{"compound": "a-InGaZnO4", "system": "O atom (bonded to 1 In and 3 Zn; 3.88 Å from the defect) at an O vacancy (charge 0; the missing O was bonded to 1 In, 1 Ga and 1 Zn; nearest metals In at 1.6 Å, Ga at 1.6 Å, Zn at 2.7 Å, Zn at 3.1 Å and Ga at 3.4 Å)", "method": "r2SCAN", "remark": "not checked against measurements; a learned potential made the glass; with the core hole its sign may differ", "initial-state O 1s core-level shift (CLS) from the mean O binding energy in the defect-free film [eV]": 0.48, "initial-state O 1s core-level binding energy shift relative to the same atom in the defect-free structure [eV]": 0.26}